Calculated properties

We ran PET-OMat-S (machine-learned potential) on tetragonal MgZnS2 in #122 (+2% uniaxial strain along [110]) and found that its frequency of the lowest Γ-point optical mode (negative values denote imaginary frequencies) is 98.63 cm^-1.
We ran PBEsol on Sc7GaN8 in I4/mmm (remark: doubtful: the gap is so narrow that the bands may be crossed or inverted) and found that its calculated energy gap is 0.06 eV.